## CdRb<sub>2</sub>O<sub>2</sub> (Ibam, No. 72)
SevenNet-0 (machine-learned potential) results
remark: without LO-TO splitting
top optical phonon: 381 cm⁻¹

## NiB (Cmcm, No. 63), under uniaxial strain of -4.5% in the [010] direction
HSE06 hybrid DFT results
calculated band gap: 0.00 eV
experimental value: unstrained NiB (Cmcm): band gap 0 eV (metallic, no gap)

## V<sub>2</sub>FeS<sub>6</sub> (C2/m, No. 12)
r2SCAN+D3(BJ) results
energy of formation: -0.85 eV per atom

## Zn3SSe2 (P3m1)
r2SCAN meta-GGA results
volume: 21.7 Å³ per atom

## Zn<sub>4</sub>Si<sub>3</sub>GeN<sub>8</sub> (P1, No. 1), under 1.5 GPa pressure
HSE06 hybrid DFT results
calculated band gap: 4.62 eV

## Zn<sub>4</sub>CdS<sub>3</sub>Te<sub>2</sub> (R3m, No. 160), under 4 GPa pressure
HSE06 hybrid DFT results
change in volume: -5.916 %

## NiCu2Al (P4/mmm)
DFT (PBEsol) results
volume: 11.6 Å³ per atom

## SnAgBa (P6<sub>3</sub>/mmc, No. 194)
r2SCAN+SOC results
lowest optical phonon at the zone centre (negative if imaginary): 47.06 cm⁻¹

## Ta<sub>4</sub>ScHf (F-43m, No. 216)
r2SCAN meta-GGA results
density: 12.98 g/cm³
mean distance to the nearest neighbour: 2.931 Å
lattice constant a: 7.855 Å
mean distance from the Sc site to its 16 nearest neighbours: 3.293 Å

## YSc<sub>2</sub>N<sub>3</sub> (P-3m1, No. 164)
PET-OMAD-S (machine-learned potential) results
shear modulus (Hill average): 146.2 GPa
Young's modulus (Hill average): 347.9 GPa
elastic constant C11: 379.1 GPa
elastic constant C12: 94.59 GPa
elastic constant C13: 86.62 GPa
elastic constant C33: 388.7 GPa

## LaFrO<sub>2</sub> (P6<sub>3</sub>/mmc, No. 194)
HSE06 hybrid DFT results
volume: 21.7 Å³ per atom

## NiNbGe (P-62m, No. 189)
PET-OMat-S (machine-learned potential) results
shear modulus (Hill average): 61.97 GPa
Young's modulus (Hill average): 166.5 GPa
energy relative to the P4/nmm structure: 34.95 meV/atom
Poisson's ratio (Hill average): 0.343
longitudinal speed of sound in a polycrystal: 5.519 km/s
transverse speed of sound in a polycrystal: 2.696 km/s

## GaRh<sub>2</sub>BaAs (I4mm, No. 107)
HSE06 hybrid DFT results
density of states within about 0.2 eV of the Fermi level: 0.202 states/eV per atom
shear modulus (Hill average): 44.48 GPa
Young's modulus (Hill average): 109.4 GPa
elastic constant C11: 161.3 GPa
elastic constant C12: 55.95 GPa
elastic constant C13: 44.87 GPa

## Co<sub>2</sub>RuNb (P4/mmm, No. 123), strained +1.5% in shear between [001] and [110]
HSE06 hybrid DFT results
density of states within about 0.2 eV of the Fermi level: 0.545 states/eV per atom
mean Fermi velocity: 5.087 10⁵ m/s
energy relative to the unstrained cell: 1.592 meV/atom
shear stress: 2.767 GPa

## cubic CdCsCl<sub>3</sub>
r2SCAN meta-GGA results
remark: without LO-TO splitting
top optical phonon: 233 cm⁻¹

## SnPt<sub>2</sub>Rh (P4/mmm, No. 123)
r2SCAN+SOC results
density of states within about 0.2 eV of the Fermi level: 0.590 states/eV per atom
mean Fermi velocity: 3.043 10⁵ m/s